Simulation summary

Crystal & Method & Remark & Internal N-O bond length of the adsorbate [angstrom] \\
\hline
Ni(cyclo[CCHCHCHCH])(NO)/Ni(111) & rev-vdW-DF2 & a ligand is bound by another atom than usual & 1.30 \\
Co(CO)$_2$(NO) on the Al/Co-terminated (110) surface of CoAl & rev-vdW-DF2 & - & 1.16 \\